{"compound": "LiAg3", "space_group": "P63/mmc", "system": "+3% (0001) biaxial strain, out-of-plane dimension fixed", "method": "PET-OMat-S (machine-learned potential)", "strain-induced change in total energy [meV per atom]": 12.69, "mean in-plane normal stress in the tension-positive convention [GPa]": 3.656}
{"compound": "ScInAlN3", "space_group": "Imm2", "system": "uniaxial strain ∥ [100]: -0.5%", "method": "PET-OMat-S+D3(BJ) (machine-learned potential)", "strain-induced change in total energy [meV per atom]": 0.357, "uniaxial stress (+ tensile, − compressive) [GPa]": -2.091}
{"compound": "marcasite-type RuAs2", "space_group": "Pnnm", "system": "+2% biaxial strain in the (001) plane", "method": "r2SCAN meta-GGA", "strain-induced change in total energy [meV per atom]": 16.82, "mean in-plane normal stress in the tension-positive convention [GPa]": 7.663}
{"compound": "GeSiO4", "space_group": "Cmmm", "system": "+2% (001) biaxial strain, out-of-plane dimension fixed", "method": "DFT (PBEsol)", "strain-induced change in total energy [meV per atom]": 10.66, "mean in-plane normal stress in the tension-positive convention [GPa]": 9.620}
{"compound": "GeBi2Te4", "space_group": "R-3m", "system": "-1% equibiaxial strain in (0001)", "method": "DFT-LDA", "strain-induced change in total energy [meV per atom]": 1.558, "mean in-plane normal stress in the tension-positive convention [GPa]": -0.785}
{"compound": "SrCa3F8", "space_group": "Pm-3m", "system": "uniaxial strain ∥ [111]: +3%", "method": "DFT (PBEsol)", "strain-induced change in total energy [meV per atom]": 2.777, "uniaxial stress (+ tensile, − compressive) [GPa]": 2.310}
{"compound": "zinc gallate spinel", "system": "uniaxial strain ∥ [111]: +2.4%", "method": "DFT (PBEsol)", "strain-induced change in total energy [meV per atom]": 4.983, "uniaxial stress (+ tensile, − compressive) [GPa]": 6.646}
{"compound": "Pb3S2Se", "space_group": "I4/mmm", "system": "+0.5% biaxial strain in the (001) plane", "method": "PET-OMat-S (machine-learned potential)", "strain-induced change in total energy [meV per atom]": 0.559, "mean in-plane normal stress in the tension-positive convention [GPa]": 0.631}